Simulation summary

Q: What does GGA-PBEsol give for the Ba$_2$Ag$_6$In (10$\bar{1}$0) surface (P$\bar{3}$m1, No. 164) (10.9 Å film)?
A: The near-Fermi-level density of states (DOS, window half-width ≈ 0.2 eV) is 0.427 states/eV per atom.

Q: What does BEEF-vdW give for RuCo5Ni4 (Pm)?
A: The near-Fermi-level density of states (DOS, window half-width ≈ 0.4 eV) is 1.083 states/eV per atom, the spin polarisation of the electronic states near the Fermi level is -43.26 % and the maximum site-projected spin moment is 1.784 Bohr magnetons.

Q: What does WC give for a (11$\bar{2}$0)-oriented film of LiCrSe$_2$ (about 7 Å thick ({110} on the underlying cubic axes), with Na for the outermost Li)?
A: The near-Fermi-level density of states (DOS, window half-width ≈ 0.2 eV) is 0.379 states/eV per atom, the spin polarisation of the electronic states near the Fermi level is 100 % and the maximum site-projected spin moment is 3.049 Bohr magnetons.

Task: estimate the HSE result for the MgZr$_2$N$_3$ (001) surface (Pnma, No. 62) (9.5 Å film) (remark: doubtful: it includes the strain energy of another functional's geometry).
Answer: specific surface energy 2.5 J m-2